- TiMo3CN (Imm2): SevenNet-0 (machine-learned potential) formation energy from the elements -0.59 eV atom⁻¹
- TiAl2 (Cmcm): PBEsol electron-phonon resistivity at 300 K 34.2 micro-ohm cm
- 10H-SiC (P3m1), under 4 GPa pressure: r²SCAN calculated lowest direct band-gap energy E_dir 3.542 eV [lab value: SiC (3C, F-43m) at ambient pressure: smallest direct gap = 6.0 eV (298 K)]
- TiHfV2N4 (P3m1): TPSS cell volume per atom 11.5 A^3/atom
- Cd3HgSe2Te2 (P3m1): rev-vdW-DF2 Voigt–Reuss–Hill shear modulus 11.34 GPa, Young's modulus (Voigt–Reuss–Hill average) 31.06 GPa, elastic stiffness c11 55.82 GPa, elastic stiffness c12 34.44 GPa, elastic stiffness c13 27.89 GPa, elastic stiffness c33 66.36 GPa
- Ga4N3As (P3m1): r²SCAN electron-phonon resistivity at 300 K 28.2 micro-ohm cm
- Y2PtAu (Fm-3m): PET-OMAD-S (machine-learned potential) formation energy from the elements -1.02 eV atom⁻¹
- Ag2ZnPbS4 (I-42m), under 3 GPa pressure: HSE06 (remark: without LO-TO splitting) ω_max(Γ) 326 cm^-1